Simulation summary

| Crystal | Space group | Method | Incompressibility [GPa] |
|---|---|---|---|
| rhombohedral Hf₃Zr₃Al₂ | R32, #155 | r²SCAN | 105 |
| BaNiF6 | R-3m | r2SCAN+U | 52 |
| schafarzikite-type NiSb₂O₄ | - | r2SCAN+U | 65 |
| monoclinic Ag₂TeSeS₂ | Cc, #9 | r2SCAN+rVV10 | 25 |